Simulation summary

[TiCl₂(OH)₃(H₂O)]²⁻ in aqueous solution (distorted O_h, 2S+1 = 2) was studied in ωB97M-V/SMD//B3LYP-D4 with no outer waters, where its smallest Ti–Cl Wiberg bond index (WBI) equals 0.31, its largest Wiberg index of any bond between titanium and chlorine equals 0.34, its lowest Ti–hydroxide bond order (Wiberg) equals 0.64, its max. WBI(Ti–OH) equals 0.79 and its Ti–OH2 Wiberg bond index equals 0.18.